Computed values

crystal; space group; case; functional; remark; result; observed
AlB2-type titanium diboride; -; Ti-site vanadium, 1 in every 8 substituted; optB86b-vdW; -; substitution energy E_sub 1.04 eV; -
rhombohedral In2NAs; R3m, no. 160; (11-20) facet, 3.9 Å slab; DFT-r2SCAN; doubtful: it includes the strain energy of another functional's geometry; surface energy γ 0.37 J m⁻²; -
monoclinic Bi2Sb2Se3S3; Pm, no. 6; -; PBEsol+D3(BJ); -; calculated VBM–CBM gap 0.29 eV; -
monoclinic Ti2BC; P2_1/m, no. 11; (100) facet, 8.7 Å slab; DFT-r2SCAN; -; surface energy γ 1.75 J m⁻²; -
L12 ScPd3; Pm-3m; (111) surface, 4.6 Å film; PET-OMat-S (machine-learned potential); -; surface energy γ 1.37 J m⁻²; -
LiGd3Ag4; Im-3m; -; LAK; doubtful; DOS within ~0.4 eV of E_F 0.623 states/eV per atom; -
ScIn2Al3N6; P3m1; -; RPBE; doubtful: it includes the strain energy of another functional's geometry; formation energy referenced to the P3m1 phases of InAlN2 and ScAlN2 2.121 meV atom⁻¹; -
trigonal GaVC2; P3m1, no. 156; point defect Ge_{Ga} (4-fold site), 1 in every 8 substituted; DFT (LDA); -; DOS within ~0.4 eV of E_F 0.401 states/eV per atom; -
monoclinic PtNiGeSi; P2_1/m, no. 11; (010) facet, 3.6 Å slab; DFT-PBE; -; surface energy γ 1.01 J m⁻²; -
tetragonal BiYO2Te; I4mm, no. 107; -; HSE06@PBE; -; calculated VBM–CBM gap 1.61 eV; -
tetragonal Be3Ni; I4/mmm, no. 139; (100) facet, 9.4 Å slab; DFT-PBEsol; -; surface energy γ 2.54 J m⁻²; -
monoclinic ScInSi2O7; C2, no. 5; -; vdW-DF2; -; calculated VBM–CBM gap 3.58 eV; -
orthorhombic HfV3; Cmmm, no. 65; (010) facet, 9.2 Å slab; DFT-PBE; -; work function 4.21 eV; -
orthorhombic IrCuAl2; Cmme, no. 67; (110) facet, 8.7 Å slab; PET-OMat-S (machine-learned potential); -; surface energy γ 1.53 J m⁻²; -
Zr2InC MAX phase; -; point defect Zn_{In}, dopant: Zn, 12.5%; RPBE; -; DOS within ~0.4 eV of E_F 0.392 states/eV per atom; -
trigonal NbWSSe3; P3m1, no. 156; point defect Mo_{W}, 1 in every 4 substituted; r²SCAN+D3(BJ); -; substitution energy E_sub -0.43 eV; -
ilmenite-type ZnSnO3; R-3; (0001) surface, 9.4 Å film; PET-OMAD-S (machine-learned potential); -; surface energy γ 0.46 J m⁻²; -
monoclinic PdSeS; P2_1/c, no. 14; -; PET-MAD-S 1.6 (machine-learned potential); "doubtful: it relaxed to a cell whose proportions differ from the given one's by over 8%; without LO-TO splitting"; maximum zone-center phonon frequency (no LO-TO splitting) 450 cm-1; -
rock-salt SrS; Fm-3m; (110) surface, 8.5 Å film; HSE06@PBE; -; ionization potential 4.89 eV; -
monoclinic NbSn2Se6; C2/m, no. 12; -; DFT-PBE; -; DOS within ~0.2 eV of E_F 0.263 states/eV per atom; -
Hf2TiC3; Cmmm; (010) surface, 20.3 Å film; PET-MAD-S 1.6 (machine-learned potential); -; surface energy γ 1.97 J m⁻²; -
wurtzite magnesium telluride; -; -; HSE06@PBE; -; calculated VBM–CBM gap 3.13 eV; band gap 3.49 eV (β, wurtzite, direct)
HfO2; Pca21; (100) surface, 10.4 Å film; DFT (LDA); -; conduction band minimum below the vacuum level 3.29 eV; HfO2 (phase not stated): electron affinity 2.7 eV
trigonal In2AlSb2As; P3m1, no. 156; -; DFT-PBEsol; -; mean atomic volume 30.7 Å3/atom; -